DFT results

Ga2In4PNAs4 (space group C222) | HSE06 (remark: doubtful: it includes the strain energy of another functional's geometry) | mixing enthalpy with respect to I-4m2 In2GaPAs2 and I-4m2 In2GaNAs2: -0.106 meV/atom
SnS, ultrathin sheet | HSE06 | theoretical VBM–CBM gap: 1.98 eV
CaLiSb (space group P4/nmm), Ca_i[0], biaxially strained by +1% in the (001) plane (ordered-cell indices), supercell of 24 atoms | PBE | total spin moment per cell: 0.000 μ_B | largest local magnetic moment (spin contribution): 0.000 μ_B
Hf2Si (space group I4/mcm) | revPBE | theoretical VBM–CBM gap: 0.00 eV
WMoTe4 (space group Pmma), sheet, 1 layer | PBE0@PBE | VBM depth below vacuum: 5.26 eV
SnCuO2 (space group P4mm), ultrathin sheet, 2-layer stack | PBE+D3(BJ) (remark: doubtful) | density of electronic states g(E) within roughly 0.2 eV on either side of the Fermi level: 0.310 states/eV per atom
sinoite (Si2N2O) | PBE0 | theoretical VBM–CBM gap: 7.29 eV
KCaCO3F (space group P-6m2), (11-20) surface, 12.7 Å film | PBEsol | surface energy: 0.46 J/m²
AlNb2N3 (space group C2/m) | PET-OMat-S (machine-learned potential) | formation energy per atom: -1.02 eV atom⁻¹
Cu2O (space group Pn-3m) | PBEsol | theoretical maximum bandgap in the neighbourhood of the Fermi energy: 0.442 eV | theoretical energy gap between occupied and unoccupied states: 0.442 eV [lab value: band gap = 2.02 eV]
rutile-type MgF2 (0 0 1), t_film = 7.7 Å | LDA | surface energy: 1.37 J/m²
rocksalt MgO (1 1 0), t_film = 11.9 Å | rigid-ion Morse (force field) | surface energy: 2.02 J/m² [lab value: MgO (Fm-3m): mean surface energy = 1 J/m² (298 K)]
AlGa3Mg2O8 (space group Imm2), V_Ga[0] (6-fold site), 28-atom supercell | LDA | mean outward relaxation of the nearest neighbours around the defect: 0.143 angstrom | maximum atomic displacement in the host lattice: 0.186 angstrom
karrooite (MgTi2O5) (space group Cmcm), (001) surface, 5.1 Å film | WC (remark: doubtful: it includes the strain energy of another functional's geometry) | surface energy: 1.45 J/m²
cinnabar-type HgTe (10-10), t_film = 10.9 Å | SevenNet-l3i5 (machine-learned potential) | surface energy: 0.09 J/m²
AlB7N8 (space group Cm), neutral B vacancy (site 3 of 7), 48-atom cell | PBE | mean outward relaxation of the nearest neighbours around the defect: 0.189 angstrom | maximum atomic displacement in the host lattice: 0.249 angstrom
In5GaSe5S (space group Cm) | PBE+D3(BJ) | unit cell dimension a: 16.62 angstrom | lattice constant b: 3.953 angstrom | c-axis length: 12.25 angstrom | density ρ: 5.318 g/cm3 | mean distance to the closest neighbouring atom: 2.579 angstrom | β angle of the conventional unit cell: 123.8 degrees
AlGa3N4 (space group P3m1), As_N (site 3 of 4), 1 in every 16 substituted | PBE | energy of substitution: 3.48 eV
Al2Ga2Sb3As (11-20) (space group R3m), t_film = 10.8 Å | rev-vdW-DF2 (remark: doubtful: it includes the strain energy of another functional's geometry) | surface energy: 0.61 J/m²
V2W2S7Se (space group Pm) | PBE+D3(BJ) | density of electronic states g(E) within roughly 0.4 eV on either side of the Fermi level: 0.449 states/eV per atom
PbSiGe2 (space group Cm) | LDA | formation energy per atom: 0.17 eV atom⁻¹
CaCuF4 (space group I4/mcm), neutral F vacancy, 24-atom cell | PBE (remark: doubtful) | theoretical energy gap between occupied and unoccupied states: 0.000 eV
Ti2HfCN2 (space group Immm), under -0.8% of biaxial strain in the (100) plane (on the ordered crystal's own axes) | PBEsol | unit cell dimension a: 3.080 angstrom | lattice constant b: 4.355 angstrom | c-axis length: 9.097 angstrom
wurtzite InP (11-20) (space group P6_3mc), t_film = 6.3 Å | HSE06@PBE | VBM depth below vacuum: 5.87 eV [lab value: InP (F-43m): ionisation energy = 5.75 eV]